PBEsol on HSE06 geometries gives interstitial nitrogen (Nᵢ) in beta-Si₃N₄ (P6₃/m) (charge -2, spin 1/2, about C1 symmetry, nucleus: N with 3 Si at 1.69 to 1.74 Å, 4.23 Å from the atom with the most spin) (remark: this charge is never the stable one) an a_iso(¹⁴N) of 3.31 MHz, a dipolar hyperfine coupling T of ¹⁴N (A∥ = A_iso + 2T) of 1.25 MHz, a CQ(¹⁴N) of -2.11 MHz and a Voronoi spin population of the atom of 0.024 electrons.